{"compound": "TmNiGa", "space_group": "Pnma", "method": "DFT (r2SCAN)", "superconducting critical temperature Tc at μ* = 0.10 without 4f magnetic moments [K]": 1.1, "superconducting critical temperature Tc at μ* = 0.16 without 4f magnetic moments [K]": 0.28}
{"compound": "DyRhIn5", "space_group": "P4/mmm", "method": "DFT (r2SCAN)", "superconducting critical temperature Tc at μ* = 0.10 without 4f magnetic moments [K]": 0.00, "superconducting critical temperature Tc at μ* = 0.16 without 4f magnetic moments [K]": 0.00}
{"compound": "HoCu4Ag", "space_group": "F-43m", "method": "DFT (r2SCAN)", "superconducting critical temperature Tc at μ* = 0.10 without 4f magnetic moments [K]": 0.14, "superconducting critical temperature Tc at μ* = 0.16 without 4f magnetic moments [K]": 0.00}
{"compound": "DyNi4As2", "space_group": "P4_2/mnm", "method": "DFT (r2SCAN)", "superconducting critical temperature Tc at μ* = 0.10 without 4f magnetic moments [K]": 0.00, "superconducting critical temperature Tc at μ* = 0.16 without 4f magnetic moments [K]": 0.00}
{"compound": "SmB2C2", "space_group": "P4/mbm", "method": "DFT (r2SCAN)", "superconducting critical temperature Tc at μ* = 0.10 without 4f magnetic moments [K]": 3.0, "superconducting critical temperature Tc at μ* = 0.16 without 4f magnetic moments [K]": 0.71}
{"compound": "NdPdAs", "space_group": "P6_3/mmc", "method": "DFT (r2SCAN)", "superconducting critical temperature Tc at μ* = 0.10 without 4f magnetic moments [K]": 0.00, "superconducting critical temperature Tc at μ* = 0.16 without 4f magnetic moments [K]": 0.00}
{"compound": "TmPtAl", "space_group": "Pnma", "method": "DFT (r2SCAN)", "superconducting critical temperature Tc at μ* = 0.10 without 4f magnetic moments [K]": 0.19, "superconducting critical temperature Tc at μ* = 0.16 without 4f magnetic moments [K]": 0.00}
{"compound": "ErAl2Ge2", "space_group": "P-3m1", "method": "DFT (r2SCAN)", "superconducting critical temperature Tc at μ* = 0.10 without 4f magnetic moments [K]": 0.12, "superconducting critical temperature Tc at μ* = 0.16 without 4f magnetic moments [K]": 0.00}